r²SCAN gives trigonal MoZrN<sub>2</sub> (P3m1, #156) (+3.38% shear strain between [0001] and [1-100]) a density of states N(E) averaged over approximately E<sub>F</sub> ± 0.4 eV of 0.410 states/eV per atom, an E(ε) − E(0) of 8.302 meV per atom and a shear stress τ of 6.890 GPa.

PBE predicts that cubic Cd<sub>3</sub>BaSe<sub>4</sub> (Pm-3m, #221) has a ΔH<sub>f</sub> of -0.69 eV atom⁻¹.